First-principles data

BaMo₂O₅(SeO₃)₂ (Cmc2₁) by r²SCAN => highest polar longitudinal frequency 986 cm-1
MgZnPtO₄ (Imma), positive charge carriers (holes) by HSE06 with spin–orbit coupling => Seebeck coefficient at 900 K (doping 1e+18 per cm³) 722 μV/K, Seebeck coefficient at 900 K (doping 1e+19 per cm³) 524 μV/K, Seebeck coefficient at 900 K (doping 1e+20 per cm³) 328 μV/K, Seebeck coefficient at 900 K (doping 1e+21 per cm³) 146 μV/K